crystal  symmetry  system  method  DOS near EF (about ±0.4 eV) [states/eV per atom]  spin polarisation of the electronic states near the Fermi level [%]  total magnetic moment per cell [μ_B]  largest on-site spin moment [μ_B]
Fe4Pt3Ni5  Amm2  neutral antisite Fe on the Pt sublattice (Fe_Pt) (next to 6 Fe and 6 Ni), supercell of 24 atoms  r2SCAN meta-GGA  0.735  -62.24  37.51  3.294